Calculated properties

r2SCAN+SOC predicts that Ta2V2C3(001) [#12] (film thickness 14.9 Å) has a calculated band gap of 0.00 eV.
HSE06 gives Sr2RhAgN [#123] a calculated band gap of 0.00 eV.